Calculated properties

| Formula | Space group | Case | Method | Remark | Result |
|---|---|---|---|---|---|
| GaAl7N8 | Cm | Bi on Ga's site, an ordered alloy | DD-RSH-CAM | - | zero phonon line (hole capture at charge 0) 3.31 eV; relaxation energy (hole capture at charge 0) 0.75 eV; mean phonon energy (hole capture at charge 0) 68 meV; lower bound on the Huang Rhys factor (hole capture at charge 0) 11.1; classical barrier to nonradiative capture (hole capture at charge 0) 2.18 eV; emission peak if radiative (hole capture at charge 0) 2.56 eV |
| gas-phase reaction Al(acac)I2 → Al(CH3)I2 + CH3C(O)CHCO | - | acac: acetylacetonate | CCSD(T)//PBE0-D3(BJ) | not checked against measurements | reaction enthalpy at 298 K 355.6 kJ/mol |